Simulation summary

Ta2WRe4Al (I4/mmm) by DFT (r2SCAN) → computed band gap 0.0 eV
SrLaAsS (R3m) by G0W0 with spin-orbit coupling → computed band gap 1.4 eV
W3Au2C2 (P6_3/mmc) by DFT (r2SCAN) → computed band gap 0.0 eV
K5La4HO8 (P-1) by hybrid DFT (HSE06) → computed band gap 4.2 eV
KNbO3 (P-1) by hybrid DFT (HSE06) → computed band gap 5.1 eV
Zn8SeS7 (Pm) by hybrid DFT (HSE06) → computed band gap 3.1 eV
La12CuMg5Pt5TaO36 (P-1) by DFT (r2SCAN) → computed band gap 1.1 eV
CuHgAlTe3 (C222) by hybrid DFT (HSE06) → computed band gap 1.2 eV
monoclinic LaTaO4 (P21/c) by hybrid DFT (HSE06) → computed band gap 5.1 eV
B7O2N5F2 (P2_1/m) by DD-r2SCANH → computed band gap 7.7 eV
Mg9Zn3GeSe13 (R3) by DFT (r2SCAN) → computed band gap 1.9 eV
CaAl3 (P21/m), no spin by DFT (r2SCAN) → computed band gap 0.0 eV
In14Ga13SbP28 (R3), no spin by r2SCANh → computed band gap 1.0 eV
Hg2Al4SnSiAs8 (C2) by an optimally tuned hybrid with spin-orbit coupling → computed band gap 1.4 eV
LaY2IrN (Cmcm) by DFT (r2SCAN) → computed band gap 0.0 eV
Li2PtS2 (Cmc2_1) by hybrid DFT (HSE06) → computed band gap 2.0 eV